Calculated properties

Compound, Case, Theory, Remark, Result
the reaction CH3C(O)2CHC(CH2)O* → CH3C(O)2CHC(CH)O* + H* on Ru(10-15), -, harmonic transition-state theory on optB88-vdW//rev-vdW-DF2, the same calculation in rev-vdW-DF2 missed its lab check on barriers, "log10 of the forward rate coefficient in s⁻¹ at 200 °C 1.9; log10 of the forward rate coefficient in s⁻¹ at 300 °C 3.9; log10 of the forward rate coefficient in s⁻¹ at 400 °C 5.3; common logarithm of the rate constant of the back reaction in s⁻¹ per site, at 300 °C and unit coverages 6.5"
reaction Mo(PhEt)2* + O* → Mo(cyclo[C(CHCH3)CHCHCHCHCH])(PhEt)* + OH* on Mo(111), PhEt: ethylbenzene, harmonic transition-state theory on r²SCAN+rVV10//rev-vdW-DF2, the same calculation in rev-vdW-DF2 missed its lab check on barriers; a lower minimum lies just before the saddle, "log10 of the forward rate coefficient in s⁻¹ per surface site at 200 °C, for unit coverages of the reactants 13.0; log10 of the forward rate coefficient in s⁻¹ per surface site at 300 °C, for unit coverages of the reactants 13.0; log10 of the forward rate coefficient in s⁻¹ per surface site at 400 °C, for unit coverages of the reactants 12.8"